Calculations on the Si–N bond-breaking reaction between H2F3⁻ and a cluster mimicking silicon nitride (Si(NH2)F2-NHSiH3) under aqueous conditions (3 extra explicit H2O, [etchant] = 1 M, associative pathway) with r²SCAN-D4/SMD//B3LYP-D4 (remark: this method missed its lab check; another path, with a much lower barrier, may be taken instead; ωB97M-V's Si-N barriers are far below those from measured etch rates) yield a ΔG‡ at 25 °C (maximum rise in G from the reactants or any prior minimum) of 27.4 kJ mol⁻¹ and a log10 of the Eyring rate constant per bond (s⁻¹) at 25 °C and 1 M etchant of 8.0.